{"formula": "gas-phase reaction HfCl3(OiPr) → HfHCl3 + Me2CO", "xc": "transition-state theory on ωB97M(2)//ωB97M-V", "remark": "not checked against measurements; the saddle lies below the separated products", "log10 of the HPL rate constant k∞ in s⁻¹ at 400 °C": -2.2}
{"formula": "polar Pca2_1 Hf0.5Zr0.5O2(001) slab between the Ta faces of two TaN(111) electrodes shorted together", "case": "8 cation planes thick, ordered alloy, rock-salt TaN strained to fit the film, abrupt single-domain model, polarization counted from cubic fluorite, with 1/2 O removed for each outermost cation at its top interface, at the top electrode", "xc": "LDA on r2SCAN+rVV10 geometries", "remark": "the same calculation in r2SCAN+rVV10 missed its lab check; an electrode reconstructed; includes any change in the interface's bonding", "electron barrier with polarization pointing away from the electrode minus that with it pointing toward the electrode [eV]": 0.57}
{"formula": "reaction Rh(CH2CHCH2)(CO)2(g) + 7/2 H2(g) → Rh(s) + 2 CO(g) + 3 CH4(g)", "xc": "optB88-vdW//rev-vdW-DF2", "remark": "this method missed its lab check, putting depositions too far uphill", "ΔE_rxn (electronic) [eV]": -2.18, "ΔG at 200 °C with each gas at 1 bar [eV]": -2.20, "ΔG at 300 °C with each gas at 1 bar [eV]": -2.29, "ΔG at 400 °C with each gas at 1 bar [eV]": -2.36}
{"formula": "zincblende gallium phosphide", "sg": "F-43m", "case": "Zn-Zn pair (Zn_Ga–Zn_Ga), charge -1, spin 1/2, about C2v symmetry, nucleus: P with 2 Ga at 2.32 Å and 2 Zn at 2.39 Å, with the most spin", "xc": "DD-PBE0 on HSE06 geometries", "remark": "probably depends on the cell's size; the isotropic part lacks core polarization", "³¹P isotropic hyperfine interaction a_iso [MHz]": 27.5, "dipolar ³¹P hyperfine coupling T (A∥ = A_iso + 2T) [MHz]": 73.8}
{"formula": "elementary step SiH3Cl* → SiH3* + Cl* on RuSi(110) (CsCl structure, Ru/Si termination) precovered with 13.4 O nm⁻²", "case": "0.97 nm² surface supercell", "xc": "rev-vdW-DF2", "remark": "the layer has a lower arrangement that the search missed; the barrier may be too high, as the path starts above the reactants' lowest state; the surface itself rearranges; counts from the reactant's rearranged layer; the top may be too high, as its layer is in a higher form than the reactant's; may include a further rebuilding of the surface", "r(Si···Cl) of the scissile bond in the transition structure [Å]": 2.44, "abs(ν_imag) at the TS, rigid slab [cm⁻¹]": 220, "net charge on the adsorbate at the saddle point (Bader partitioning) [e]": -0.17, "ΔE_ZPE‡ for the forward reaction [eV]": -0.02}
{"formula": "alpha-quartz GeO2", "sg": "P3121", "case": "Y on Ge's site next to interstitial H, charge 0, C1 symmetry", "xc": "RPBE at r2SCAN's lattice", "length of the H–O bond at the defect center in a supercell of 72 lattice sites with single-k-point sampling [Å]": 0.993, "H···O separation between the defect's hydrogen atom and the nearest acceptor it points towards in the 72-site cell with a single k-point [Å]": 1.92}
{"formula": "CdMg3Te4", "sg": "P-43m", "case": "Si incorporated on the Cd sublattice (Si_Cd), alloy with an ordered atomic arrangement", "xc": "DD-RSH-CAM", "closest silicon–tellurium distance, charge state +2 [Å]": 2.53, "distance of the Si atom from the lattice site, charge +2 [Å]": 0.02, "closest silicon–tellurium distance, charge state +1 [Å]": 2.68, "distance of the Si atom from the lattice site, charge +1 [Å]": 0.01, "closest silicon–tellurium distance, charge state -1 [Å]": 2.77, "distance of the Si atom from the lattice site, charge -1 [Å]": 1.45}
{"formula": "hexagonal La2O3", "sg": "P-3m1", "case": "N on O's site next to a vacancy of O, charge 0, spin 1/2, on the O site with 6 La at a mean 2.73 Å and the O site with 4 La at a mean 2.39 Å, about Cs symmetry, nucleus: La with 6 O at 2.30 to 2.74 Å, 5.66 Å from the atom with the most spin", "xc": "DD-PBE0 on HSE06 geometries", "net unpaired spin inside the atomic Voronoi polyhedron [electrons]": 0.109}